1. PbSnI6 in R3, rhombohedral: LDA orientationally averaged effective hole mass (harmonic average) 0.973 m_e
2. Sc2GaAlO6 in R3, rhombohedral: r2SCAN+rVV10 (remark: doubtful) orientationally averaged effective hole mass (harmonic average) 1.078 m_e
3. H4MgCdO4 in C2/m, monoclinic: PBEsol+D3(BJ) (remark: doubtful) orientationally averaged effective hole mass (harmonic average) 1.103 m_e
4. Y2Sc2InN5 in I4/mmm, tetragonal: LDA (remark: doubtful: the gap is so narrow that the bands may be inverted) orientationally averaged effective hole mass (harmonic average) 0.363 m_e
5. PbZnO2 in P4mm, tetragonal, nanosheet, layer count 2: rVV10 orientationally averaged effective hole mass (harmonic average) 0.573 m_e
6. ZrSn2S6 in C2/m, monoclinic, nanosheet, layer count 2: r2SCAN+D3(BJ) orientationally averaged effective hole mass (harmonic average) 0.449 m_e
7. PbF4 in I4/mmm: LDA (remark: doubtful) orientationally averaged effective hole mass (harmonic average) 3.663 m_e
8. In5P2As3 in R3m, rhombohedral: r²SCAN orientationally averaged effective hole mass (harmonic average) 0.087 m_e
9. Pb3CdSeTe3 in Amm2, orthorhombic: PBEsol orientationally averaged effective hole mass (harmonic average) 0.092 m_e
10. Na4ZrSnSe6 in P1, triclinic: PBEsol (remark: doubtful) orientationally averaged effective hole mass (harmonic average) 1.193 m_e
11. W2Se3Te in C2/m: LAK orientationally averaged effective hole mass (harmonic average) 0.913 m_e
12. Sn4S5Se3 in Cm: optB88-vdW orientationally averaged effective hole mass (harmonic average) 0.772 m_e